Computed values

PBE0-D3(BJ)//ωB97X-D3(BJ) gives the gas-phase dissociative electron attachment e⁻ + Si(O)H2 → Si(O)H + H⁻ (remark: not checked against measurements) a thermodynamic threshold energy at 0 K of 2.75 eV.

B2GP-PLYP-D3(BJ)//ωB97X-D3(BJ) predicts that the gas-phase dissociative electron attachment e⁻ + TiF2(OH)2 → TiF(OH)2⁻ + F (remark: not checked against measurements) has a thermodynamic threshold energy at 0 K of 5.41 eV.

r2SCAN-D4//ωB97X-D3(BJ) gives the gas-phase dissociative ionization e⁻ + GeH2(OMe)2 → GeH2(OMe)⁺ + OCH3 + 2 e⁻ (remark: not checked against measurements) a thermodynamic threshold energy at 0 K of 10.99 eV.

r2SCAN-D4//ωB97X-D3(BJ) predicts that the gas-phase dissociative electron attachment e⁻ + SnH(NMe2)2 → Sn(NMe2)2⁻ + H (remark: not checked against measurements) has a thermodynamic threshold energy at 0 K of 0.75 eV.

CCSD(T)//ωB97X-D3(BJ) predicts that the gas-phase ion-pair formation e⁻ + SiF2(OMe) → SiF2⁻ + OCH3⁺ (rearranged) + e⁻ (remark: not checked against measurements) has a thermodynamic threshold energy at 0 K of 9.77 eV.

r2SCAN-D4//ωB97X-D3(BJ) gives the gas-phase dissociative electron attachment e⁻ + MoCpH → MoH⁻ + Cp (remark: not checked against measurements; a ground state's spin is unsure) a thermodynamic threshold energy at 0 K of 2.42 eV.

r2SCAN-D4//ωB97X-D3(BJ) predicts that the gas-phase dissociative ionization e⁻ + Ru(MeCp)(NH2) → Ru(NH2) + MeCp⁺ + 2 e⁻ (remark: not checked against measurements; a ground state's spin is unsure) has a thermodynamic threshold energy at 0 K of 12.24 eV.

r2SCAN-D4//ωB97X-D3(BJ) gives the CCl + F⁺ + 2e⁻ channel in the electron ionization of gas-phase CFCl a thermodynamic threshold energy at 0 K of 22.46 eV.

r2SCAN-D4//ωB97X-D3(BJ) gives the SnClBr + Cl⁺ + 2e⁻ channel in the electron ionization of gas-phase SnCl2Br (remark: not checked against measurements) a thermodynamic threshold energy at 0 K of 15.09 eV.

r2SCAN-D4//ωB97X-D3(BJ) gives the gas-phase ion-pair dissociation e⁻ + NbCl4(NCO) → NbCl3(NCO)⁺ + Cl⁻ + e⁻ (remark: not checked against measurements) a thermodynamic threshold energy at 0 K of 7.04 eV.

r2SCAN-D4//ωB97X-D3(BJ) gives the gas-phase ion-pair dissociation e⁻ + ZnBr2 → ZnBr⁺ + Br⁻ + e⁻ (remark: not checked against measurements) a thermodynamic threshold energy at 0 K of 9.39 eV.

r2SCAN-D4//ωB97X-D3(BJ) predicts that the electron-induced fragmentation of gas-phase PbBr into Br⁺, a neutral lead atom and 2 outgoing electrons (remark: not checked against measurements; an atom's spin-orbit lowering may be too small) has a thermodynamic threshold energy at 0 K of 14.75 eV.

ωB97M-V//ωB97X-D3(BJ) gives the gas-phase dissociative electron attachment e⁻ + SnMeCl → SnCl⁻ + CH3 (remark: not checked against measurements) a thermodynamic threshold energy at 0 K of 1.07 eV.

B2GP-PLYP-D3(BJ)//ωB97X-D3(BJ) predicts that the gas-phase DEA pathway from Ir(O2CH)2 to the fragment anion O2CH⁻ and its neutral counterpart Ir(O2CH) (remark: not checked against measurements; a ground state's spin is unsure) has a thermodynamic threshold energy at 0 K of 1.58 eV.

ωB97M-V//ωB97X-D3(BJ) predicts that the gas-phase EI fragmentation InH2F + e⁻ → [InHF]⁺ + H + 2e⁻ (remark: not checked against measurements) has a thermodynamic threshold energy at 0 K of 10.62 eV.

ωB97M-V//ωB97X-D3(BJ) gives the gas-phase dissociative ionization e⁻ + GeF2Cl2 → GeFCl2 + F⁺ + 2 e⁻ (remark: not checked against measurements) a thermodynamic threshold energy at 0 K of 22.55 eV.

ωB97M-V//ωB97X-D3(BJ) predicts that the gas-phase dissociative ionization e⁻ + 4-MeOC6H4NH2 → C7H7O (SMILES COc1cc[c]cc1) + NH2⁺ + 2 e⁻ (parent molecule: 4-methoxyaniline) has a thermodynamic threshold energy at 0 K of 15.58 eV.

PBE0-D3(BJ)//ωB97X-D3(BJ) predicts that the gas-phase ion-pair formation e⁻ + Rh(EtCp)(cod) → Rh(cod)⁺ + EtCp⁻ + e⁻ (cod: 1,5-cyclooctadiene) (remark: not checked against measurements) has a thermodynamic threshold energy at 0 K of 8.17 eV.

r2SCAN-D4//ωB97X-D3(BJ) gives the gas-phase ion-pair dissociation e⁻ + ZrCl3 → ZrCl2⁺ + Cl⁻ + e⁻ (remark: not checked against measurements) a thermodynamic threshold energy at 0 K of 8.92 eV.

ωB97M-V//ωB97X-D3(BJ) gives the gas-phase dissociative ionization e⁻ + TeO → Te + O⁺ + 2 e⁻ (remark: not checked against measurements) a thermodynamic threshold energy at 0 K of 17.35 eV.

ωB97M-V//ωB97X-D3(BJ) gives the gas-phase dissociative ionization e⁻ + AlCl3(AsH3) → AlCl3 + AsH3⁺ + 2 e⁻ (remark: not checked against measurements) a thermodynamic threshold energy at 0 K of 10.31 eV.

r2SCAN-D4//ωB97X-D3(BJ) gives the gas-phase DEA pathway from CF3CH2I to the fragment anion CH2I⁻ and its neutral counterpart CF3 (parent molecule: 1,1,1-trifluoro-2-iodoethane) (remark: not checked against measurements) a thermodynamic threshold energy at 0 K of 2.80 eV.

r2SCAN-D4//ωB97X-D3(BJ) predicts that the gas-phase dissociative ionization e⁻ + CF3C≡CF → CF3⁺ + C2F + 2 e⁻ (parent molecule: tetrafluoropropyne) has a thermodynamic threshold energy at 0 K of 14.18 eV.

CCSD(T)//ωB97X-D3(BJ) predicts that the gas-phase dissociative ionization e⁻ + InCl3(AsH3) → InCl2(AsH3) + Cl⁺ + 2 e⁻ (remark: not checked against measurements) has a thermodynamic threshold energy at 0 K of 16.81 eV.

r2SCAN-D4//ωB97X-D3(BJ) predicts that the gas-phase dissociative ionization e⁻ + InCl(OEt) → InCl + OEt⁺ (rearranged) + 2 e⁻ (remark: not checked against measurements) has a thermodynamic threshold energy at 0 K of 7.53 eV.

r2SCAN-D4//ωB97X-D3(BJ) gives the gas-phase ion-pair formation e⁻ + SiF3(OiPr) → SiF2(OiPr)⁺ + F⁻ + e⁻ (remark: not checked against measurements) a thermodynamic threshold energy at 0 K of 11.24 eV.

PBE0-D3(BJ)//ωB97X-D3(BJ) predicts that neutral loss of H2O on electron ionization of gaseous InCl2(OH2) (products: InCl2⁺ + H2O + 2 e⁻) (remark: not checked against measurements) has a thermodynamic threshold energy at 0 K of 8.73 eV.

r2SCAN-D4//ωB97X-D3(BJ) predicts that the gas-phase dissociative ionization e⁻ + GaMe2(NEtMe) → GaMe2 + NEtMe⁺ (rearranged) + 2 e⁻ (remark: not checked against measurements) has a thermodynamic threshold energy at 0 K of 8.52 eV.

CCSD(T)//ωB97X-D3(BJ) gives the gas-phase dissociative electron attachment e⁻ + SiCl(NH2)3 → SiCl(NH2)2 + NH2⁻ (remark: not checked against measurements) a thermodynamic threshold energy at 0 K of 4.07 eV.

ωB97M-V//ωB97X-D3(BJ) predicts that the gas-phase ion-pair formation e⁻ + GaH(OMe) → GaH⁺ + OCH3⁻ + e⁻ (remark: not checked against measurements) has a thermodynamic threshold energy at 0 K of 9.20 eV.

PBE0-D3(BJ)//ωB97X-D3(BJ) gives the Br-loss channel forming SiHFI⁻ in DEA to gaseous SiHFBrI (remark: not checked against measurements) a thermodynamic threshold energy at 0 K of 1.66 eV.

B2GP-PLYP-D3(BJ)//ωB97X-D3(BJ) predicts that the gas-phase ion-pair dissociation e⁻ + NbI4 → NbI3⁺ + I⁻ + e⁻ (remark: not checked against measurements) has a thermodynamic threshold energy at 0 K of 7.37 eV.